Q: What does DFT (r2SCAN) give for an In atom (bonded to 6 O; 3.46 Å from the defect) at an O vacancy with one H 2.3 Å away (charge -1; as H on metal; the missing O was bonded to 1 In and 2 Zn; the metals nearest to the vacant site are Zn at 1.5 Å, Zn at 1.6 Å, In at 1.8 Å, In at 3.0 Å and In at 3.7 Å) in a-In-Zn-O (cation ratio In:Zn = 5:1) (remark: not checked against measurements; a learned potential made the glass; it may ionize in a larger cell; metals trap two of the electrons, and in HSE06 such forms are almost never as stable as charge +1; without the cell's charged background, about 0.2 eV higher per unit of positive charge; with the core hole its sign may differ)?
A: The initial-state In 1s binding energy relative to the average for indium in the defect-free film is -0.26 eV and the In 1s binding energy shift without final-state effects, relative to the same atom in the absence of the defect is -0.06 eV.

Q: What does DFT (r2SCAN) give for an In atom (bonded to 6 O; 2.79 Å from the defect) at an O vacancy (charge +2; the missing O was bonded to 1 In and 2 Ga; nearest metals Ga at 2.0 Å, In at 2.1 Å, In at 2.8 Å, Ga at 3.0 Å and Ga at 3.1 Å) in InGaZnO$_{4}$ (amorphous, quench rate = 270 K/ps) (remark: not checked against measurements; a learned potential made the glass; without the cell's charged background, about 0.2 eV higher per unit of positive charge; with the core hole its sign may differ)?
A: The initial-state In 1s binding energy relative to the average for indium in the defect-free film is 0.49 eV and the In 1s binding energy shift without final-state effects, relative to the same atom in the absence of the defect is 0.01 eV.

Task: estimate the DFT (r2SCAN) result for an In atom (bonded to 6 O; 3.42 Å from the defect) at interstitial H (charge -1; as H on metal; nearest metals Zn at 1.6 Å, Zn at 2.4 Å, In at 2.7 Å, In at 3.3 Å and In at 3.4 Å) in a-In-Zn-O (cation ratio In:Zn = 2:1) (remark: not checked against measurements; a learned potential made the glass; usually not the lowest form at this charge; without the cell's charged background, about 0.2 eV higher per unit of positive charge; with the core hole its sign may differ).
Answer: initial-state In 1s binding energy relative to the average for indium in the defect-free film -0.24 eV and In 1s binding energy shift without final-state effects, relative to the same atom in the absence of the defect 0.14 eV

Task: estimate the DFT (r2SCAN) result for an In atom (bonded to 5 O; 2.87 Å from the defect) at interstitial H (charge +1; as a hydroxyl; nearest metals In at 2.8 Å, Zn at 2.8 Å, In at 2.9 Å, Ga at 3.4 Å and In at 3.7 Å) in amorphous oxide with a metal composition of In:Ga:Zn = 10:1:1 (remark: not checked against measurements; a learned potential made the glass; includes a lasting rearrangement of the glass; without the cell's charged background, about 0.2 eV higher per unit of positive charge; with the core hole its sign may differ).
Answer: initial-state In 1s binding energy relative to the average for indium in the defect-free film 0.03 eV and In 1s binding energy shift without final-state effects, relative to the same atom in the absence of the defect -0.05 eV

Task: estimate the DFT (r2SCAN) result for an In atom (bonded to 5 O; 3.37 Å from the defect) at an O vacancy (charge +2; the missing O was bonded to 2 In and 1 Ga; nearest metals Ga at 1.7 Å, In at 2.1 Å, In at 2.3 Å, In at 3.2 Å and Ga at 3.3 Å) in amorphous oxide with a metal composition of In:Ga:Zn = 3:1:1 (remark: not checked against measurements; a learned potential made the glass; without the cell's charged background, about 0.2 eV higher per unit of positive charge; with the core hole its sign may differ).
Answer: initial-state In 1s binding energy relative to the average for indium in the defect-free film -0.13 eV and In 1s binding energy shift without final-state effects, relative to the same atom in the absence of the defect -0.10 eV

Q: What does DFT (r2SCAN) give for an In atom (neighbours O at 2.05, 2.16, 2.23 and 2.23 Å; H at 1.87 Å; nearest metal Zn at 3.13 Å; 1.87 Å from the defect) at an O vacancy with one H 3.6 Å away (charge -1; as H on metal; the missing O was bonded to 3 In and 1 Ga; the metals nearest to the vacant site are Zn at 1.5 Å, Ga at 1.6 Å, In at 2.5 Å, Zn at 2.8 Å and Zn at 3.5 Å) in amorphous oxide with a metal composition of In:Ga:Zn = 3:1:2 (remark: not checked against measurements; a learned potential made the glass; it may ionize in a larger cell; metals trap two of the electrons, and in HSE06 such forms are almost never as stable as charge +1; without the cell's charged background, about 0.2 eV higher per unit of positive charge; with the core hole its sign may differ)?
A: The initial-state In 1s binding energy relative to the average for indium in the defect-free film is 0.17 eV and the In 1s binding energy shift without final-state effects, relative to the same atom in the absence of the defect is -0.16 eV.

Task: estimate the DFT (r2SCAN) result for an In atom (bonded to 5 O; 2.51 Å from the defect) (the higher in shift of 2 such) at interstitial H (charge -1; as H on metal; nearest metals In at 1.9 Å, In at 2.5 Å, In at 2.5 Å, Zn at 2.5 Å and Ga at 2.7 Å) in amorphous oxide with a metal composition of In:Ga:Zn = 2:1:3 (remark: not checked against measurements; a learned potential made the glass; usually not the lowest form at this charge; without the cell's charged background, about 0.2 eV higher per unit of positive charge; with the core hole its sign may differ).
Answer: initial-state In 1s binding energy relative to the average for indium in the defect-free film 0.05 eV and In 1s binding energy shift without final-state effects, relative to the same atom in the absence of the defect -0.06 eV

Q: What does DFT (r2SCAN) give for an In atom (bonded to 5 O; to 4 O without the defect; 2.48 Å from the defect) at an O vacancy holding two H (charge +2; as one H on metal and a hydroxyl; the missing O was bonded to 4 In; nearest metals In at 2.1 Å, In at 2.3 Å, In at 2.5 Å, In at 2.6 Å and Ga at 3.3 Å) in amorphous In-Ga-Zn oxide (In:Ga:Zn = 4:1:1) (remark: not checked against measurements; a learned potential made the glass; without the cell's charged background, about 0.2 eV higher per unit of positive charge; with the core hole its sign may differ)?
A: The initial-state In 1s binding energy relative to the average for indium in the defect-free film is 0.40 eV and the In 1s binding energy shift without final-state effects, relative to the same atom in the absence of the defect is 0.31 eV.